First-principles data

[r2SCAN+rVV10] cation–anion codoped Pca2₁ HfO2 (Nb on 3.12% of cation sites, N on 1.56% of anion sites), fully relaxed, one Hf31NbO63N special quasirandom structure (SQS), single-domain, x_1 along the long axis and x_3 along P, with P referenced to fluorite (remark: not checked against measurements): piezoelectric constant e33 = -1.38 C/m², piezoelectric constant e31 = -1.74 C/m², piezoelectric constant e32 = -1.54 C/m², piezoelectric constant e15 = -0.27 C/m², piezoelectric constant e24 = 0.68 C/m²
[ωB97M-V//ωB97X-D3(BJ)] gas-phase dissociative electron attachment e⁻ + Hf(MeCp)Me(OMe) → Hf(MeCp)Me⁻ + OCH3 (remark: not checked against measurements): thermochemical threshold energy at 0 K = 4.82 eV
[transition-state theory on optB88-vdW//r2SCAN+rVV10] pristine TiN(100), reaction MoCl5 → MoCl4* + Cl* at a full inhibitor layer of benzotriazole (bound by benzotriazole → C6H4N3* + ½ H2; 5.0 per nm²), cell footprint 1.78 nm², gas pressure set to 10 Pa (remark: not checked against measurements; from a constrained structure, not a true saddle; its electronic state is in doubt; the adsorbed precursor is ionized, so this holds only at about one per cell; with estimated vibrations): Arrhenius activation energy of the reaction from the adsorbed state (400 °C) = 4.87 eV, log10 of the rate constant of the reaction from the adsorbed state in s⁻¹ (400 °C) = -25.7
[CCSD(T)//ωB97X-D3(BJ)] gas-phase dissociative ionization e⁻ + InH3(NMe3) → InH3⁺ (as loosely held pieces) + NMe3 + 2 e⁻ (remark: not checked against measurements): thermochemical threshold energy at 0 K = 10.62 eV
[LAK] Pd5SnP [P4/mmm], r2SCAN structure: mean Fermi velocity = 6.18 ×10⁵ m/s
[transition-state theory on rev-vdW-DF2//r2SCAN+rVV10] Si0.5Ge0.5(100), with OH on each dimer's Si and H on its Ge, on alternate sides of the row, reaction Ge-H* + SiMe3(NMe2) → Ge-SiMe3* + HNMe2 (SiMe3(NMe2) = (dimethylamino)trimethylsilane), 1.22 nm² cell, gas at 10 Pa (remark: this method missed its lab check on sticking probabilities; one random arrangement of the alloy; with estimated vibrations): log10 of the rate constant of the reaction from the adsorbed state in s⁻¹ (250 °C) = -0.2
[scalar-relativistic Hartree-Fock] an isolated pair of neutral Zr and Hg atoms, lowest electronic state found, relative to the separate atoms (remark: not checked against measurements): interaction energy (2.4 Å apart) = 1.538 eV, interaction energy (2.6 Å apart) = 0.695 eV, interaction energy (2.8 Å apart) = 0.296 eV
[r2SCAN+rVV10] Pca2_1 HfO2 (101) slab in vacuum (12 cation layers), P ∥ c, 1×2 cell, 1 O²⁻ moved (P− face → P+ face) per 73 Å² (remark: not checked against measurements): mean bond length of O bound to 2 cations (at the polarization's negative face) = 2.02 Å, mean Bader charge of O bound to 2 cations (at the polarization's negative face) = -1.28 e, mean bond length of O bound to 3 cations (at the polarization's negative face) = 2.12 Å, mean Bader charge of O bound to 3 cations (at the polarization's negative face) = -1.31 e